Relaxed structures from a DFT study of an adlayer of SiF on Ir(100)

They can include metastable forms and reference structures, such as a clean host or a free molecule. Learned potentials proposed many of the starting structures, and made any amorphous part.

A slab (F12Ir80Si12), relaxed in rev-vdW-DF2 with the first 48 atoms held:
104
Lattice="10.9144 0 0 0 10.9144 0 0 0 25" pbc="T T F"
Ir 0 0 6
Ir 2.729 0 6
Ir 5.457 0 6
Ir 8.186 0 6
Ir 0 2.729 6
Ir 2.729 2.729 6
Ir 5.457 2.729 6
Ir 8.186 2.729 6
Ir 0 5.457 6
Ir 2.729 5.457 6
Ir 5.457 5.457 6
Ir 8.186 5.457 6
Ir 0 8.186 6
Ir 2.729 8.186 6
Ir 5.457 8.186 6
Ir 8.186 8.186 6
Ir 1.364 1.364 7.929
Ir 4.093 1.364 7.929
Ir 6.822 1.364 7.929
Ir 9.55 1.364 7.929
Ir 1.364 4.093 7.929
Ir 4.093 4.093 7.929
Ir 6.822 4.093 7.929
Ir 9.55 4.093 7.929
Ir 1.364 6.822 7.929
Ir 4.093 6.822 7.929
Ir 6.822 6.822 7.929
Ir 9.55 6.822 7.929
Ir 1.364 9.55 7.929
Ir 4.093 9.55 7.929
Ir 6.822 9.55 7.929
Ir 9.55 9.55 7.929
Ir 0 0 9.859
Ir 2.729 0 9.859
Ir 5.457 0 9.859
Ir 8.186 0 9.859
Ir 0 2.729 9.859
Ir 2.729 2.729 9.859
Ir 5.457 2.729 9.859
Ir 8.186 2.729 9.859
Ir 0 5.457 9.859
Ir 2.729 5.457 9.859
Ir 5.457 5.457 9.859
Ir 8.186 5.457 9.859
Ir 0 8.186 9.859
Ir 2.729 8.186 9.859
Ir 5.457 8.186 9.859
Ir 8.186 8.186 9.859
Ir 1.364 9.527 11.737
Ir 1.364 1.377 11.785
Ir 4.099 1.371 11.761
Ir 6.821 1.356 11.77
Ir 9.544 1.371 11.761
Ir 1.364 4.096 11.791
Ir 4.078 4.098 11.776
Ir 6.822 4.094 11.785
Ir 9.565 4.098 11.776
Ir 1.364 6.809 11.795
Ir 4.087 6.82 11.777
Ir 6.822 6.832 11.775
Ir 9.556 6.82 11.777
Ir 4.103 9.545 11.783
Ir 9.54 9.545 11.783
Ir 6.822 9.556 11.765
Ir 0.01 10.899 13.633
Ir 2.718 10.899 13.633
Ir 5.459 2.727 13.748
Ir 8.184 2.727 13.748
Ir 5.442 0.002 13.842
Ir 8.201 0.002 13.843
Ir 2.742 2.697 13.84
Ir 10.901 2.697 13.841
Ir 5.451 5.454 13.772
Ir 8.191 5.454 13.772
Ir 0.004 8.224 13.805
Ir 2.725 8.224 13.805
Ir 5.46 8.217 13.811
Ir 8.182 8.217 13.812
Ir 2.736 5.433 13.999
Ir 10.907 5.433 13.999
Si 3.911 1.157 15.208
Si 9.732 1.157 15.208
Si 6.822 1.489 15.181
Si 4.266 4.052 15.23
Si 9.377 4.051 15.23
Si 6.822 6.706 15.169
Si 1.364 6.895 15.239
Si 4.102 6.985 15.223
Si 9.541 6.985 15.224
Si 6.82 9.573 15.23
Si 1.364 9.742 15.158
Si 1.364 3.894 15.289
F 3.9 1.154 16.801
F 9.743 1.154 16.801
F 6.821 1.541 16.774
F 4.318 4.031 16.822
F 9.325 4.03 16.822
F 6.822 6.677 16.763
F 1.364 6.945 16.832
F 4.13 6.979 16.817
F 9.513 6.977 16.817
F 6.817 9.546 16.825
F 1.364 9.829 16.751
F 1.364 3.889 16.881

A slab (F13Ir80Si13), relaxed in rev-vdW-DF2 with the first 48 atoms held:
106
Lattice="10.9144 0 0 0 10.9144 0 0 0 25" pbc="T T F"
Ir 0 0 6
Ir 2.729 0 6
Ir 5.457 0 6
Ir 8.186 0 6
Ir 0 2.729 6
Ir 2.729 2.729 6
Ir 5.457 2.729 6
Ir 8.186 2.729 6
Ir 0 5.457 6
Ir 2.729 5.457 6
Ir 5.457 5.457 6
Ir 8.186 5.457 6
Ir 0 8.186 6
Ir 2.729 8.186 6
Ir 5.457 8.186 6
Ir 8.186 8.186 6
Ir 1.364 1.364 7.929
Ir 4.093 1.364 7.929
Ir 6.822 1.364 7.929
Ir 9.55 1.364 7.929
Ir 1.364 4.093 7.929
Ir 4.093 4.093 7.929
Ir 6.822 4.093 7.929
Ir 9.55 4.093 7.929
Ir 1.364 6.822 7.929
Ir 4.093 6.822 7.929
Ir 6.822 6.822 7.929
Ir 9.55 6.822 7.929
Ir 1.364 9.55 7.929
Ir 4.093 9.55 7.929
Ir 6.822 9.55 7.929
Ir 9.55 9.55 7.929
Ir 0 0 9.859
Ir 2.729 0 9.859
Ir 5.457 0 9.859
Ir 8.186 0 9.859
Ir 0 2.729 9.859
Ir 2.729 2.729 9.859
Ir 5.457 2.729 9.859
Ir 8.186 2.729 9.859
Ir 0 5.457 9.859
Ir 2.729 5.457 9.859
Ir 5.457 5.457 9.859
Ir 8.186 5.457 9.859
Ir 0 8.186 9.859
Ir 2.729 8.186 9.859
Ir 5.457 8.186 9.859
Ir 8.186 8.186 9.859
Ir 1.361 1.375 11.77
Ir 4.093 1.364 11.774
Ir 6.825 1.354 11.77
Ir 9.55 1.364 11.775
Ir 1.37 4.087 11.784
Ir 4.082 4.096 11.77
Ir 6.816 4.088 11.77
Ir 9.571 4.082 11.757
Ir 1.375 6.801 11.757
Ir 4.093 6.822 11.775
Ir 6.811 6.842 11.757
Ir 9.55 6.822 11.764
Ir 4.104 9.547 11.77
Ir 1.369 9.555 11.77
Ir 6.816 9.556 11.784
Ir 9.529 9.561 11.757
Ir 8.187 5.459 13.614
Ir 10.913 8.184 13.614
Ir 5.469 2.741 13.762
Ir 8.194 2.756 13.786
Ir 5.485 5.466 13.787
Ir 10.894 5.477 13.839
Ir 2.701 8.178 13.786
Ir 8.205 8.166 13.839
Ir 2.717 10.903 13.762
Ir 10.906 10.887 13.787
Ir 2.711 2.747 13.964
Ir 10.907 2.746 13.972
Ir 2.711 5.465 13.972
Ir 5.475 8.179 13.972
Ir 5.475 10.897 13.964
Ir 8.193 10.897 13.972
Si 1.353 1.177 15.234
Si 4.093 1.365 15.207
Si 9.55 1.364 15.24
Si 6.833 1.552 15.234
Si 4.28 4.105 15.234
Si 9.359 4.284 15.205
Si 7.013 6.631 15.205
Si 4.093 6.822 15.24
Si 1.173 7.012 15.205
Si 9.74 9.359 15.205
Si 3.905 9.539 15.234
Si 1.313 4.144 15.306
Si 6.873 9.499 15.306
F 1.372 1.134 16.826
F 4.093 1.366 16.8
F 9.55 1.364 16.832
F 6.815 1.597 16.826
F 4.323 4.087 16.826
F 9.283 4.306 16.797
F 7.036 6.555 16.797
F 4.092 6.822 16.832
F 1.151 7.088 16.797
F 9.816 9.335 16.797
F 3.86 9.559 16.826
F 1.316 4.141 16.896
F 6.869 9.503 16.897

A slab (F13Ir80Si13), relaxed in rev-vdW-DF2 with the first 48 atoms held:
106
Lattice="10.9144 0 0 0 10.9144 0 0 0 25" pbc="T T F"
Ir 0 0 6
Ir 2.729 0 6
Ir 5.457 0 6
Ir 8.186 0 6
Ir 0 2.729 6
Ir 2.729 2.729 6
Ir 5.457 2.729 6
Ir 8.186 2.729 6
Ir 0 5.457 6
Ir 2.729 5.457 6
Ir 5.457 5.457 6
Ir 8.186 5.457 6
Ir 0 8.186 6
Ir 2.729 8.186 6
Ir 5.457 8.186 6
Ir 8.186 8.186 6
Ir 1.364 1.364 7.929
Ir 4.093 1.364 7.929
Ir 6.822 1.364 7.929
Ir 9.55 1.364 7.929
Ir 1.364 4.093 7.929
Ir 4.093 4.093 7.929
Ir 6.822 4.093 7.929
Ir 9.55 4.093 7.929
Ir 1.364 6.822 7.929
Ir 4.093 6.822 7.929
Ir 6.822 6.822 7.929
Ir 9.55 6.822 7.929
Ir 1.364 9.55 7.929
Ir 4.093 9.55 7.929
Ir 6.822 9.55 7.929
Ir 9.55 9.55 7.929
Ir 0 0 9.859
Ir 2.729 0 9.859
Ir 5.457 0 9.859
Ir 8.186 0 9.859
Ir 0 2.729 9.859
Ir 2.729 2.729 9.859
Ir 5.457 2.729 9.859
Ir 8.186 2.729 9.859
Ir 0 5.457 9.859
Ir 2.729 5.457 9.859
Ir 5.457 5.457 9.859
Ir 8.186 5.457 9.859
Ir 0 8.186 9.859
Ir 2.729 8.186 9.859
Ir 5.457 8.186 9.859
Ir 8.186 8.186 9.859
Ir 1.353 1.375 11.747
Ir 4.098 1.374 11.773
Ir 6.824 1.355 11.768
Ir 9.543 1.353 11.764
Ir 1.375 4.1 11.764
Ir 4.087 4.102 11.776
Ir 6.809 4.095 11.765
Ir 9.55 4.093 11.774
Ir 1.374 6.819 11.768
Ir 4.097 6.811 11.782
Ir 6.816 6.827 11.776
Ir 9.548 6.834 11.765
Ir 1.355 9.545 11.773
Ir 4.112 9.531 11.752
Ir 6.832 9.546 11.782
Ir 9.541 9.556 11.776
Ir 2.731 10.912 13.604
Ir 10.907 2.736 13.737
Ir 0.027 0.024 13.829
Ir 2.704 2.701 13.829
Ir 5.439 2.718 13.784
Ir 8.189 2.723 13.769
Ir 8.194 5.449 13.756
Ir 0.005 5.454 13.769
Ir 0.01 8.204 13.784
Ir 2.736 8.207 13.796
Ir 5.435 10.907 13.797
Ir 5.445 8.198 13.928
Ir 8.214 0.018 14.009
Ir 2.71 5.428 14.01
Ir 5.436 5.42 13.969
Ir 8.223 8.207 13.969
Si 1.559 1.17 15.197
Si 6.661 1.376 15.217
Si 9.595 1.546 15.227
Si 1.182 4.048 15.227
Si 6.987 4.069 15.204
Si 9.574 6.656 15.204
Si 6.846 6.797 15.232
Si 1.352 6.982 15.218
Si 3.897 9.745 15.195
Si 4.074 3.879 15.279
Si 4.063 6.854 15.273
Si 6.788 9.579 15.273
Si 9.763 9.568 15.279
F 1.582 1.147 16.79
F 6.645 1.407 16.811
F 9.62 1.599 16.819
F 1.128 4.023 16.819
F 7.026 4.067 16.797
F 9.576 6.616 16.797
F 6.854 6.789 16.824
F 1.321 6.998 16.811
F 3.847 9.792 16.787
F 4.107 3.855 16.87
F 4.079 6.894 16.864
F 9.785 9.535 16.87
F 6.747 9.564 16.864

A slab (F13Ir80Si13), relaxed in rev-vdW-DF2 with the first 48 atoms held:
106
Lattice="10.9144 0 0 0 10.9144 0 0 0 25" pbc="T T F"
Ir 0 0 6
Ir 2.729 0 6
Ir 5.457 0 6
Ir 8.186 0 6
Ir 0 2.729 6
Ir 2.729 2.729 6
Ir 5.457 2.729 6
Ir 8.186 2.729 6
Ir 0 5.457 6
Ir 2.729 5.457 6
Ir 5.457 5.457 6
Ir 8.186 5.457 6
Ir 0 8.186 6
Ir 2.729 8.186 6
Ir 5.457 8.186 6
Ir 8.186 8.186 6
Ir 1.364 1.364 7.929
Ir 4.093 1.364 7.929
Ir 6.822 1.364 7.929
Ir 9.55 1.364 7.929
Ir 1.364 4.093 7.929
Ir 4.093 4.093 7.929
Ir 6.822 4.093 7.929
Ir 9.55 4.093 7.929
Ir 1.364 6.822 7.929
Ir 4.093 6.822 7.929
Ir 6.822 6.822 7.929
Ir 9.55 6.822 7.929
Ir 1.364 9.55 7.929
Ir 4.093 9.55 7.929
Ir 6.822 9.55 7.929
Ir 9.55 9.55 7.929
Ir 0 0 9.859
Ir 2.729 0 9.859
Ir 5.457 0 9.859
Ir 8.186 0 9.859
Ir 0 2.729 9.859
Ir 2.729 2.729 9.859
Ir 5.457 2.729 9.859
Ir 8.186 2.729 9.859
Ir 0 5.457 9.859
Ir 2.729 5.457 9.859
Ir 5.457 5.457 9.859
Ir 8.186 5.457 9.859
Ir 0 8.186 9.859
Ir 2.729 8.186 9.859
Ir 5.457 8.186 9.859
Ir 8.186 8.186 9.859
Ir 9.55 9.571 11.728
Ir 1.361 1.371 11.772
Ir 4.093 1.367 11.78
Ir 6.825 1.371 11.772
Ir 9.55 1.373 11.784
Ir 1.366 4.089 11.782
Ir 4.093 4.094 11.779
Ir 6.82 4.089 11.782
Ir 9.55 4.09 11.778
Ir 1.376 6.81 11.757
Ir 4.093 6.816 11.78
Ir 6.81 6.81 11.757
Ir 9.55 6.81 11.769
Ir 4.093 9.545 11.754
Ir 1.372 9.557 11.77
Ir 6.814 9.557 11.77
Ir 8.199 8.198 13.623
Ir 10.901 8.198 13.623
Ir 8.188 5.5 13.817
Ir 10.913 5.5 13.817
Ir 2.699 8.204 13.82
Ir 5.487 8.204 13.82
Ir 2.716 10.88 13.793
Ir 5.47 10.88 13.793
Ir 8.191 10.861 13.808
Ir 10.909 10.861 13.809
Ir 2.704 2.723 13.915
Ir 5.481 2.723 13.914
Ir 2.708 5.491 13.93
Ir 5.478 5.491 13.93
Ir 8.192 2.723 13.957
Ir 10.908 2.723 13.957
Si 1.351 1.164 15.243
Si 6.835 1.164 15.243
Si 4.093 1.308 15.187
Si 9.55 1.269 15.23
Si 4.093 4.101 15.247
Si 9.55 4.276 15.249
Si 4.093 6.894 15.224
Si 1.166 7.048 15.214
Si 7.02 7.048 15.214
Si 9.55 9.345 15.155
Si 4.093 9.538 15.204
Si 1.332 4.139 15.26
Si 6.854 4.139 15.26
F 9.55 9.257 16.748
F 1.377 1.173 16.835
F 6.809 1.173 16.835
F 4.093 1.333 16.78
F 9.55 1.256 16.823
F 4.093 4.087 16.838
F 9.55 4.274 16.844
F 4.093 6.861 16.817
F 1.133 7.069 16.807
F 7.053 7.07 16.807
F 4.093 9.566 16.8
F 1.354 4.141 16.851
F 6.832 4.141 16.851

A slab (F13Ir80Si13), relaxed in rev-vdW-DF2 with the first 48 atoms held:
106
Lattice="10.9144 0 0 0 10.9144 0 0 0 25" pbc="T T F"
Ir 0 0 6
Ir 2.729 0 6
Ir 5.457 0 6
Ir 8.186 0 6
Ir 0 2.729 6
Ir 2.729 2.729 6
Ir 5.457 2.729 6
Ir 8.186 2.729 6
Ir 0 5.457 6
Ir 2.729 5.457 6
Ir 5.457 5.457 6
Ir 8.186 5.457 6
Ir 0 8.186 6
Ir 2.729 8.186 6
Ir 5.457 8.186 6
Ir 8.186 8.186 6
Ir 1.364 1.364 7.929
Ir 4.093 1.364 7.929
Ir 6.822 1.364 7.929
Ir 9.55 1.364 7.929
Ir 1.364 4.093 7.929
Ir 4.093 4.093 7.929
Ir 6.822 4.093 7.929
Ir 9.55 4.093 7.929
Ir 1.364 6.822 7.929
Ir 4.093 6.822 7.929
Ir 6.822 6.822 7.929
Ir 9.55 6.822 7.929
Ir 1.364 9.55 7.929
Ir 4.093 9.55 7.929
Ir 6.822 9.55 7.929
Ir 9.55 9.55 7.929
Ir 0 0 9.859
Ir 2.729 0 9.859
Ir 5.457 0 9.859
Ir 8.186 0 9.859
Ir 0 2.729 9.859
Ir 2.729 2.729 9.859
Ir 5.457 2.729 9.859
Ir 8.186 2.729 9.859
Ir 0 5.457 9.859
Ir 2.729 5.457 9.859
Ir 5.457 5.457 9.859
Ir 8.186 5.457 9.859
Ir 0 8.186 9.859
Ir 2.729 8.186 9.859
Ir 5.457 8.186 9.859
Ir 8.186 8.186 9.859
Ir 1.364 9.55 11.748
Ir 1.364 1.373 11.781
Ir 4.089 1.368 11.766
Ir 6.822 1.358 11.763
Ir 9.554 1.368 11.766
Ir 1.364 4.093 11.786
Ir 4.076 4.093 11.771
Ir 6.822 4.093 11.779
Ir 9.567 4.093 11.771
Ir 1.365 6.813 11.781
Ir 4.089 6.818 11.766
Ir 6.822 6.828 11.763
Ir 9.554 6.818 11.766
Ir 4.096 9.55 11.778
Ir 6.822 9.55 11.75
Ir 9.547 9.55 11.778
Ir 5.46 2.732 13.768
Ir 8.184 2.732 13.768
Ir 5.46 5.454 13.768
Ir 8.184 5.454 13.768
Ir 2.74 8.212 13.785
Ir 5.464 8.209 13.806
Ir 8.181 8.209 13.805
Ir 10.905 8.212 13.785
Ir 2.739 10.889 13.785
Ir 5.463 10.891 13.806
Ir 8.18 10.892 13.805
Ir 10.904 10.888 13.786
Ir 2.759 2.736 13.97
Ir 10.885 2.735 13.97
Ir 2.759 5.45 13.97
Ir 10.886 5.45 13.969
Si 4.113 1.191 15.222
Si 9.53 1.191 15.222
Si 1.365 1.306 15.205
Si 6.822 1.48 15.167
Si 6.822 6.706 15.167
Si 1.365 6.88 15.205
Si 4.114 6.995 15.222
Si 9.531 6.995 15.221
Si 1.365 9.55 15.193
Si 6.823 9.55 15.221
Si 1.366 4.093 15.315
Si 4.312 4.093 15.262
Si 9.334 4.093 15.262
F 4.119 1.197 16.815
F 9.524 1.198 16.814
F 1.365 1.305 16.799
F 6.821 1.512 16.762
F 6.822 6.674 16.762
F 1.365 6.881 16.799
F 4.12 6.989 16.814
F 9.526 6.989 16.814
F 1.368 9.55 16.789
F 6.827 9.55 16.815
F 1.368 4.093 16.905
F 4.355 4.093 16.853
F 9.299 4.094 16.854

A slab (F14Ir80Si14), relaxed in rev-vdW-DF2 with the first 48 atoms held:
108
Lattice="10.9144 0 0 0 10.9144 0 0 0 25" pbc="T T F"
Ir 0 0 6
Ir 2.729 0 6
Ir 5.457 0 6
Ir 8.186 0 6
Ir 0 2.729 6
Ir 2.729 2.729 6
Ir 5.457 2.729 6
Ir 8.186 2.729 6
Ir 0 5.457 6
Ir 2.729 5.457 6
Ir 5.457 5.457 6
Ir 8.186 5.457 6
Ir 0 8.186 6
Ir 2.729 8.186 6
Ir 5.457 8.186 6
Ir 8.186 8.186 6
Ir 1.364 1.364 7.929
Ir 4.093 1.364 7.929
Ir 6.822 1.364 7.929
Ir 9.55 1.364 7.929
Ir 1.364 4.093 7.929
Ir 4.093 4.093 7.929
Ir 6.822 4.093 7.929
Ir 9.55 4.093 7.929
Ir 1.364 6.822 7.929
Ir 4.093 6.822 7.929
Ir 6.822 6.822 7.929
Ir 9.55 6.822 7.929
Ir 1.364 9.55 7.929
Ir 4.093 9.55 7.929
Ir 6.822 9.55 7.929
Ir 9.55 9.55 7.929
Ir 0 0 9.859
Ir 2.729 0 9.859
Ir 5.457 0 9.859
Ir 8.186 0 9.859
Ir 0 2.729 9.859
Ir 2.729 2.729 9.859
Ir 5.457 2.729 9.859
Ir 8.186 2.729 9.859
Ir 0 5.457 9.859
Ir 2.729 5.457 9.859
Ir 5.457 5.457 9.859
Ir 8.186 5.457 9.859
Ir 0 8.186 9.859
Ir 2.729 8.186 9.859
Ir 5.457 8.186 9.859
Ir 8.186 8.186 9.859
Ir 6.821 1.347 11.758
Ir 1.364 1.382 11.758
Ir 4.093 1.364 11.76
Ir 9.55 1.365 11.76
Ir 1.364 4.093 11.776
Ir 4.075 4.093 11.758
Ir 6.821 4.093 11.762
Ir 9.568 4.093 11.759
Ir 1.364 6.804 11.758
Ir 4.093 6.822 11.76
Ir 6.821 6.839 11.758
Ir 9.55 6.821 11.76
Ir 1.364 9.55 11.762
Ir 4.11 9.55 11.758
Ir 6.821 9.55 11.776
Ir 9.532 9.55 11.758
Ir 5.463 2.736 13.747
Ir 8.177 2.736 13.746
Ir 5.463 5.45 13.747
Ir 8.178 5.45 13.747
Ir 0.005 8.193 13.745
Ir 2.72 8.193 13.746
Ir 0.006 10.907 13.747
Ir 2.72 10.908 13.746
Ir 0.008 2.739 13.98
Ir 2.716 2.739 13.98
Ir 0.009 5.447 13.98
Ir 2.717 5.447 13.98
Ir 5.466 8.196 13.979
Ir 8.174 8.196 13.979
Ir 5.466 10.904 13.979
Ir 8.174 10.904 13.979
Si 1.363 1.158 15.23
Si 4.091 1.365 15.218
Si 9.548 1.364 15.218
Si 6.82 1.57 15.23
Si 4.297 4.093 15.23
Si 9.342 4.093 15.23
Si 6.82 6.616 15.23
Si 4.091 6.822 15.218
Si 9.548 6.821 15.218
Si 1.362 7.028 15.23
Si 9.754 9.55 15.229
Si 3.885 9.55 15.229
Si 1.362 4.093 15.358
Si 6.819 9.55 15.358
F 1.362 1.086 16.822
F 4.09 1.364 16.811
F 9.547 1.365 16.812
F 6.819 1.639 16.821
F 4.365 4.093 16.822
F 9.269 4.092 16.822
F 6.818 6.547 16.821
F 4.089 6.821 16.812
F 9.547 6.822 16.812
F 1.361 7.101 16.821
F 9.822 9.55 16.821
F 3.812 9.551 16.821
F 1.361 4.093 16.948
F 6.818 9.55 16.947

A slab (F14Ir80Si14), relaxed in rev-vdW-DF2 with the first 48 atoms held:
108
Lattice="10.9144 0 0 0 10.9144 0 0 0 25" pbc="T T F"
Ir 0 0 6
Ir 2.729 0 6
Ir 5.457 0 6
Ir 8.186 0 6
Ir 0 2.729 6
Ir 2.729 2.729 6
Ir 5.457 2.729 6
Ir 8.186 2.729 6
Ir 0 5.457 6
Ir 2.729 5.457 6
Ir 5.457 5.457 6
Ir 8.186 5.457 6
Ir 0 8.186 6
Ir 2.729 8.186 6
Ir 5.457 8.186 6
Ir 8.186 8.186 6
Ir 1.364 1.364 7.929
Ir 4.093 1.364 7.929
Ir 6.822 1.364 7.929
Ir 9.55 1.364 7.929
Ir 1.364 4.093 7.929
Ir 4.093 4.093 7.929
Ir 6.822 4.093 7.929
Ir 9.55 4.093 7.929
Ir 1.364 6.822 7.929
Ir 4.093 6.822 7.929
Ir 6.822 6.822 7.929
Ir 9.55 6.822 7.929
Ir 1.364 9.55 7.929
Ir 4.093 9.55 7.929
Ir 6.822 9.55 7.929
Ir 9.55 9.55 7.929
Ir 0 0 9.859
Ir 2.729 0 9.859
Ir 5.457 0 9.859
Ir 8.186 0 9.859
Ir 0 2.729 9.859
Ir 2.729 2.729 9.859
Ir 5.457 2.729 9.859
Ir 8.186 2.729 9.859
Ir 0 5.457 9.859
Ir 2.729 5.457 9.859
Ir 5.457 5.457 9.859
Ir 8.186 5.457 9.859
Ir 0 8.186 9.859
Ir 2.729 8.186 9.859
Ir 5.457 8.186 9.859
Ir 8.186 8.186 9.859
Ir 1.348 1.381 11.743
Ir 4.11 9.534 11.743
Ir 4.1 1.372 11.759
Ir 6.83 1.359 11.763
Ir 9.544 1.368 11.77
Ir 1.36 4.099 11.771
Ir 4.088 4.101 11.763
Ir 6.824 4.095 11.767
Ir 9.553 4.09 11.769
Ir 1.37 6.813 11.763
Ir 4.097 6.815 11.77
Ir 6.819 6.824 11.769
Ir 9.548 6.819 11.767
Ir 1.357 9.543 11.759
Ir 6.828 9.546 11.77
Ir 9.542 9.556 11.763
Ir 2.729 0 13.595
Ir 0.037 0.002 13.802
Ir 2.727 2.691 13.802
Ir 5.439 2.71 13.768
Ir 0.019 8.205 13.768
Ir 2.731 8.223 13.802
Ir 5.42 10.913 13.802
Ir 0.027 2.702 13.939
Ir 8.182 2.7 13.925
Ir 0.03 5.461 13.925
Ir 5.428 5.454 13.925
Ir 8.186 5.458 13.876
Ir 5.431 8.213 13.939
Ir 8.19 8.216 13.925
Ir 8.186 0.001 13.968
Ir 2.729 5.457 13.969
Si 1.572 1.156 15.199
Si 6.624 1.355 15.239
Si 4.084 3.895 15.24
Si 6.793 4.064 15.214
Si 9.556 4.088 15.248
Si 6.817 6.827 15.248
Si 9.58 6.851 15.214
Si 1.375 7.019 15.24
Si 9.748 9.561 15.239
Si 3.885 9.758 15.199
Si 9.6 1.329 15.268
Si 1.401 4.043 15.268
Si 4.057 6.872 15.268
Si 6.772 9.587 15.268
F 1.613 1.111 16.792
F 6.607 1.384 16.833
F 4.113 3.879 16.833
F 6.809 4.08 16.806
F 9.538 4.106 16.838
F 6.835 6.81 16.838
F 9.564 6.836 16.806
F 1.346 7.036 16.833
F 9.764 9.533 16.833
F 3.843 9.801 16.792
F 9.603 1.349 16.859
F 1.381 4.039 16.86
F 4.077 6.875 16.86
F 6.769 9.568 16.859

A slab (F14Ir80Si14), relaxed in rev-vdW-DF2 with the first 48 atoms held:
108
Lattice="10.9144 0 0 0 10.9144 0 0 0 25" pbc="T T F"
Ir 0 0 6
Ir 2.729 0 6
Ir 5.457 0 6
Ir 8.186 0 6
Ir 0 2.729 6
Ir 2.729 2.729 6
Ir 5.457 2.729 6
Ir 8.186 2.729 6
Ir 0 5.457 6
Ir 2.729 5.457 6
Ir 5.457 5.457 6
Ir 8.186 5.457 6
Ir 0 8.186 6
Ir 2.729 8.186 6
Ir 5.457 8.186 6
Ir 8.186 8.186 6
Ir 1.364 1.364 7.929
Ir 4.093 1.364 7.929
Ir 6.822 1.364 7.929
Ir 9.55 1.364 7.929
Ir 1.364 4.093 7.929
Ir 4.093 4.093 7.929
Ir 6.822 4.093 7.929
Ir 9.55 4.093 7.929
Ir 1.364 6.822 7.929
Ir 4.093 6.822 7.929
Ir 6.822 6.822 7.929
Ir 9.55 6.822 7.929
Ir 1.364 9.55 7.929
Ir 4.093 9.55 7.929
Ir 6.822 9.55 7.929
Ir 9.55 9.55 7.929
Ir 0 0 9.859
Ir 2.729 0 9.859
Ir 5.457 0 9.859
Ir 8.186 0 9.859
Ir 0 2.729 9.859
Ir 2.729 2.729 9.859
Ir 5.457 2.729 9.859
Ir 8.186 2.729 9.859
Ir 0 5.457 9.859
Ir 2.729 5.457 9.859
Ir 5.457 5.457 9.859
Ir 8.186 5.457 9.859
Ir 0 8.186 9.859
Ir 2.729 8.186 9.859
Ir 5.457 8.186 9.859
Ir 8.186 8.186 9.859
Ir 1.364 6.823 11.737
Ir 6.821 6.823 11.737
Ir 1.364 1.366 11.772
Ir 4.093 1.366 11.773
Ir 6.822 1.366 11.772
Ir 9.55 1.366 11.773
Ir 1.364 4.088 11.767
Ir 4.093 4.087 11.76
Ir 6.821 4.088 11.767
Ir 9.55 4.087 11.76
Ir 4.093 6.824 11.764
Ir 9.55 6.824 11.764
Ir 1.365 9.557 11.768
Ir 4.093 9.561 11.761
Ir 6.822 9.557 11.768
Ir 9.55 9.561 11.761
Ir 2.736 5.49 13.782
Ir 5.447 5.493 13.785
Ir 8.193 5.49 13.782
Ir 10.904 5.493 13.785
Ir 2.739 8.153 13.787
Ir 5.449 8.156 13.783
Ir 8.196 8.153 13.787
Ir 10.906 8.156 13.783
Ir 2.744 2.745 13.925
Ir 5.44 2.745 13.924
Ir 8.202 2.745 13.925
Ir 10.898 2.745 13.924
Ir 2.745 10.901 13.924
Ir 5.441 10.901 13.924
Ir 8.203 10.901 13.923
Ir 10.899 10.901 13.924
Si 1.363 4.164 15.191
Si 6.82 4.164 15.191
Si 4.092 4.309 15.239
Si 9.549 4.309 15.239
Si 1.364 6.823 15.192
Si 6.821 6.823 15.192
Si 4.094 9.34 15.239
Si 9.551 9.339 15.239
Si 1.365 9.483 15.191
Si 6.823 9.483 15.192
Si 1.364 1.366 15.255
Si 4.093 1.366 15.288
Si 6.821 1.366 15.255
Si 9.55 1.366 15.288
F 1.364 1.366 16.846
F 6.821 1.366 16.846
F 1.363 4.138 16.785
F 6.82 4.139 16.785
F 4.091 4.306 16.831
F 9.549 4.306 16.831
F 1.363 6.823 16.788
F 6.819 6.823 16.788
F 4.095 9.34 16.831
F 9.552 9.34 16.831
F 1.365 9.509 16.785
F 6.822 9.509 16.785
F 4.093 1.365 16.878
F 9.55 1.365 16.878
